Computed values

With DFT (r2SCAN), we obtain for orthorhombic Be₃Pd₂Y [Cmmm] a formation energy per atom of -0.56 eV atom⁻¹.